Computed values

We ran HSE06 hybrid DFT on CaNiSi2O6 clinopyroxene (temperature: 300) and found that its τ_4ph⁻¹/τ_tot⁻¹ for heat-carrying phonons at T = 300 K (HSE06, Boltzmann equation) is 7.0 % and its phonon mean-free-path at a normalised accumulated thermal conductivity of 0.5 at 300 K (Peierls–Boltzmann equation, HSE06) is 24.5 nm.

When MoBO3 (space group R-3c) (temperature: 300) is calculated with HSE06 hybrid DFT, the τ_4ph⁻¹/τ_tot⁻¹ for heat-carrying phonons at T = 300 K (HSE06, Boltzmann equation) is 3.1 %, the phonon mean-free-path at a normalised accumulated thermal conductivity of 0.5 at 300 K (Peierls–Boltzmann equation, HSE06) is 89.4 nm and the increase in lattice thermal conductivity on isotopic purification at 300 K (HSE06) is 7.6 %.

We ran HSE06 hybrid DFT on CuBeF4 (space group C2/c) (temperature: 300) and found that its τ_4ph⁻¹/τ_tot⁻¹ for heat-carrying phonons at T = 300 K (HSE06, Boltzmann equation) is 22.1 % and its phonon mean-free-path at a normalised accumulated thermal conductivity of 0.5 at 300 K (Peierls–Boltzmann equation, HSE06) is 12.5 nm.

When the copper palladium oxide CuPd3O4 (space group Pmna) (temperature: 300) is calculated with HSE06 hybrid DFT, the τ_4ph⁻¹/τ_tot⁻¹ for heat-carrying phonons at T = 300 K (HSE06, Boltzmann equation) is 6.3 %, the phonon mean-free-path at a normalised accumulated thermal conductivity of 0.5 at 300 K (Peierls–Boltzmann equation, HSE06) is 205.3 nm and the increase in lattice thermal conductivity on isotopic purification at 300 K (HSE06) is 9.5 %.

When Ni(NO3)2 (space group Pa-3) (temperature: 300) is calculated with HSE06 hybrid DFT, the τ_4ph⁻¹/τ_tot⁻¹ for heat-carrying phonons at T = 300 K (HSE06, Boltzmann equation) is 41.0 % and the phonon mean-free-path at a normalised accumulated thermal conductivity of 0.5 at 300 K (Peierls–Boltzmann equation, HSE06) is 9.7 nm.

We ran HSE06 hybrid DFT on the platinum vanadium oxide PtVO4 (space group Cmmm) (temperature: 300) and found that its τ_4ph⁻¹/τ_tot⁻¹ for heat-carrying phonons at T = 300 K (HSE06, Boltzmann equation) is 4.4 % and its phonon mean-free-path at a normalised accumulated thermal conductivity of 0.5 at 300 K (Peierls–Boltzmann equation, HSE06) is 95.1 nm.

We ran HSE06 hybrid DFT on the yttrium copper oxide Y2Cu2O5 (space group Pmmn) (temperature: 300) and found that its τ_4ph⁻¹/τ_tot⁻¹ for heat-carrying phonons at T = 300 K (HSE06, Boltzmann equation) is 6.3 % and its phonon mean-free-path at a normalised accumulated thermal conductivity of 0.5 at 300 K (Peierls–Boltzmann equation, HSE06) is 42.0 nm.

When the copper zinc platinum oxide Cu5ZnPt2O8 (space group Immm) (temperature: 300) is calculated with HSE06 hybrid DFT, the τ_4ph⁻¹/τ_tot⁻¹ for heat-carrying phonons at T = 300 K (HSE06, Boltzmann equation) is 14.2 % and the phonon mean-free-path at a normalised accumulated thermal conductivity of 0.5 at 300 K (Peierls–Boltzmann equation, HSE06) is 80.3 nm.

When the magnesium nickel manganese oxide Mg8Ni3Mn2O13 (space group P1) (temperature: 300) is calculated with HSE06 hybrid DFT, the τ_4ph⁻¹/τ_tot⁻¹ for heat-carrying phonons at T = 300 K (HSE06, Boltzmann equation) is 3.0 % and the phonon mean-free-path at a normalised accumulated thermal conductivity of 0.5 at 300 K (Peierls–Boltzmann equation, HSE06) is 82.1 nm.

We ran HSE06 hybrid DFT on the vanadium selenide VSe (space group P6_3/mmc) (temperature: 300) and found that its τ_4ph⁻¹/τ_tot⁻¹ for heat-carrying phonons at T = 300 K (HSE06, Boltzmann equation) is 10.0 % and its phonon mean-free-path at a normalised accumulated thermal conductivity of 0.5 at 300 K (Peierls–Boltzmann equation, HSE06) is 25.4 nm.

We ran HSE06 hybrid DFT on LaSeS (space group P2_1/c) (temperature: 300) and found that its τ_4ph⁻¹/τ_tot⁻¹ for heat-carrying phonons at T = 300 K (HSE06, Boltzmann equation) is 5.8 % and its phonon mean-free-path at a normalised accumulated thermal conductivity of 0.5 at 300 K (Peierls–Boltzmann equation, HSE06) is 15.4 nm.